First-principles data

Hf4AlSnC2 (space group P-6m2); r2SCAN; mean Bader effective charge Q_B of Hf: 1.60 e; mean Bader effective charge Q_B of Al: -0.91 e; mean Bader effective charge Q_B of Sn: -0.97 e; mean Bader effective charge Q_B of C: -2.26 e
Ti4CrFe3 (space group P4/mmm); r2SCAN; ρλ figure of merit along the worst transport axis: 42.6 ×10⁻¹⁶ Ω m²
InGaSn2 (space group P4/mmm); r2SCAN; computed band gap: 0.00 eV
Fe4Ni15Ru (space group P4/mmm); r2SCAN; Bader volume averaged over Fe sites: 10.2 Å3; Bader volume averaged over Ni sites: 11.0 Å3; Bader volume averaged over Ru sites: 14.1 Å3
EuAgSb (space group P63/mmc); r²SCAN+rVV10; ρλ figure of merit along the worst transport axis: 165 ×10⁻¹⁶ Ω m²; transport spin polarization P_t: 100 %
Rb2PdCl2F4 (space group I4/mmm); r²SCAN + SOC; r2SCAN band gap with spin-orbit coupling: 1.66 eV
NbPd7 (space group I4/mmm); r2SCAN; shortest Nb–Pd bond length: 2.73 Å; NN Pd–Pd separation: 2.73 Å
Ni8Pt6Ga (space group P-1); r2SCAN; net magnetic moment μ: 0.52 μB/atom
Y2Rh12As7 (space group P-3); r2SCAN; ρλ figure of merit along the worst transport axis: 33.1 ×10⁻¹⁶ Ω m²
benitoite-type BaTiGe3O9; r2SCAN; mean Bader effective charge Q_B of Ba: 1.72 e; mean Bader effective charge Q_B of Ti: 2.43 e; mean Bader effective charge Q_B of Ge: 2.50 e; mean Bader effective charge Q_B of O: -1.29 e
Zr4AgAuN2 (space group Amm2); r2SCAN; second-order elastic constant C11: 313 GPa; second-order elastic constant C12: 105 GPa; second-order elastic constant C13: 120 GPa; second-order elastic constant C22: 295 GPa; second-order elastic constant C23: 81.0 GPa; second-order elastic constant C33: 268 GPa
NaCuPuTeSe2 (space group P21/m); r²SCAN+rVV10; absolute local spin moment on Pu including SOC: 4.21 μB; total spin moment (SOC included): 4.13 μB per formula unit
BaSr2Te3 (space group Immm); r²SCAN+rVV10; Bader volume averaged over Ba sites: 28.6 Å3; Bader volume averaged over Sr sites: 21.2 Å3; Bader volume averaged over Te sites: 54.6 Å3
Na3PaPu2S6 (space group C2/m); r2SCAN; site-projected magnetic moment of Pa: 1.03 μB; site-projected magnetic moment of Pu: 4.98 μB
La2Zn6In (space group P-3m1); r2SCAN; mean Bader effective charge Q_B of La: 1.32 e; mean Bader effective charge Q_B of Zn: -0.37 e; mean Bader effective charge Q_B of In: -0.44 e
Rh2Pt4Sb (space group C2/m); r2SCAN; n(Rh 4d) per atom summed over filled states: 8.4; centre of gravity of the occupied Rh 4d states with respect to the Fermi energy: -2.59 eV; n(Pt 5d) per atom summed over filled states: 9.0; centre of gravity of the occupied Pt 5d states with respect to the Fermi energy: -3.46 eV; n(Sb 5s) per atom summed over filled states: 1.5; centre of gravity of the occupied Sb 5s states with respect to the Fermi energy: -11.00 eV